FeCo₈Se₃S₅ (I4mm) by DFT-PBE => atomic volume 14.7 A^3/atom
Hf₅Zr₂N₇ (R3̄m) by PET-OMat-S (machine-learned potential) => formation energy per atom -1.82 eV per atom
HfTaZrN₃ (P3m1), O at the N position (O(N)) (next to 3 Hf and 3 Zr), 3.7% O-doped by DFT-PBEsol => unit-cell parameter a 3.162 Å, c 7.742 Å, average distance from the dopant site to its 6 nearest neighbors 2.327 Å, volume change per atom 0.045 %
ordered In₀.₇₅Ga₀.₂₅Se (P2₁/m), sheet, 1 layer thick by PBE+D3(BJ) => mean nearest-neighbour distance 2.589 Å, geometric thickness (center to center of the outermost atoms) 5.376 Å, unit-cell parameter a 3.956 Å, cell parameter along the b axis 6.868 Å
ordered SnS₀.₅SeTe₀.₅ (Pm) by r²SCAN+D3(BJ) => formation energy per atom -0.38 eV per atom
LaYO₃(112̄0) slab (P3m1), 5.7 Å thick film by DFT-PBE => mean nearest-neighbour distance 2.198 Å, geometric slab thickness excluding atomic radii 4.379 Å, minimum interatomic distance 2.078 Å
GeSi₅ (Imm2) by DFT (r2SCAN) => calculated min. direct gap 1.253 eV
delta-TiH2 (Fm-3m), neutral N interstitial, 48-atom cell, H-rich by DFT-PBEsol => energy of formation -0.05 eV
ordered In₀.₅Ga₀.₅N (Pmc2₁), neutral vacancy on the Ga sublattice (V(Ga)), supercell of 32 atoms by PBE+D3 => net μ_spin per cell 3 Bohr magnetons, largest on-site spin moment 0.737 Bohr magnetons
NbMoS₄ (Pmn2₁) by DFT-PBE => atomic volume 18.7 A^3/atom
GaAl3P2Sb2 (P-4m2), neutral P-on-Al antisite (next to 2 P and 2 Sb), 32-atom cell, from the pure elements by DFT-PBE => energy of formation 2.08 eV
schiavinatoite (BNbO₄) by DFT-PBE => low-frequency dielectric constant 18.1
In₃P₂As (I4̄m2) by LAK => conduction-band effective mass 0.07 m_0
MnCoPtNi(110) slab (Pmm2), 8.5 Å thick film by SevenNet-0 (machine-learned potential) => surface energy per unit area 1.20 J/m^2
marcasite-type FeSe₂(100) slab, 11.8 Å thick film by DFT (LDA) (remark: doubtful: it includes the strain energy of another functional's geometry) => surface energy per unit area 1.92 J/m^2
rutile GeO₂(110) slab (P4₂/mnm), 12.5 Å thick film by PET-OMAD-S (machine-learned potential) => surface energy per unit area 1.02 J/m^2
CsVBr₃(112̄0) slab (P6₃/mmc), 14.9 Å thick film by hybrid DFT (HSE06) (remark: not the ground state) => net magnetic moment μ 0.60 μB/atom
MnFe₂Pd₄Ni₅ (Pmm2), Co at the Ni position (Co(Ni)) (next to 4 Fe, 4 Ni and 4 Pd), 20% Co-doped by rev-vdW-DF2 => DOS within ~0.4 eV of E_F 0.870 states/eV per atom, spin polarisation near the Fermi level -41.03 %, net μ_spin per cell 14.94 Bohr magnetons, largest on-site spin moment 3.445 Bohr magnetons
ordered In₀.₅Ga₀.₅As₀.₅Sb₀.₅ (R3m), S at the Sb position (S(Sb)), 1/7 substitution by DFT-PBE (remark: doubtful) => substitutional energy -0.94 eV
Ta₃Mo₃N₄ (P4mm) by DFT (r2SCAN) (remark: doubtful: it includes the strain energy of another functional's geometry) => formation energy per atom -0.86 eV per atom
wurtzite HgS (P63mc), (10-10) surface, 10.8 Å film by PET-OMat-S (machine-learned potential) => surface energy per unit area 0.14 J/m^2
Mg₂Sb₃ (P3̄m1) by PET-MAD-S 1.6 (machine-learned potential) => formation energy per atom -0.17 eV per atom
ordered In₀.₅Al₀.₂₅Ga₀.₂₅Se, sheet by DFT-PBEsol => IP 5.36 eV
K₂WCl₆ (Fm3̄m) by DFT (LDA) => atomic volume 23.0 A^3/atom
GaAlO₃ (R32) by DFT (LDA) => D_calc 5.387 g/cm3, mean nearest-neighbour distance 1.883 Å, unit-cell parameter a 4.854 Å, c 13.12 Å, average bond length from Ga to its 6 closest atoms 1.981 Å
chalcopyrite AgGaS₂(110) slab, 8.2 Å thick film by SCAN => calculated band gap E_g 2.09 eV; vs experiment: bulk AgGaS2 (chalcopyrite, I-42d): band gap = 2.7 eV (298 K)
α-Ta2C (P-3m1), (10-10) surface, 8.0 Å film by DFT-PBE => E_vac − E_F 3.71 eV
Au₃In₂GaSb₂ (Pmm2) by PET-OMAD-S (machine-learned potential) => polycrystalline transverse sound velocity 1.177 km s⁻¹, Debye temperature from elastic constants 138.2 K
MoGeSi(110) slab (C2/m), 6.0 Å thick film by MACE-MPA-0 (machine-learned potential) => surface energy per unit area 1.88 J/m^2
Pt2SSe2Te (Cm), (010) surface, 5.7 Å film by DFT-PBE => E_vac − E_F 5.07 eV
Ga₃As₂PO₁₂ (C2) by MACE-MPA-0 (machine-learned potential) => polycrystalline transverse sound velocity 2.548 km s⁻¹, Debye temperature from elastic constants 341.4 K
PbGe3S4, sheet by DFT (LDA) => maximum zone-centre vibrational frequency of the computational cell 351.0 1/cm